{"compound": "a single Co adatom on bare Si(100), with buckled dimers (p(2×2))", "method": "GGA-PBEsol", "remark": "the same calculation in r2SCAN+rVV10 missed its lab check on barriers; the adatom is metastable, as it's lower once it enters or rearranges the surface; it may sink or react before it hops; it lies within the top layers, so is no ordinary adatom; probably depends on the cell's size; assumes that the spin changes freely along the path", "Ed (hopping, second easiest direction) [eV]": 1.680}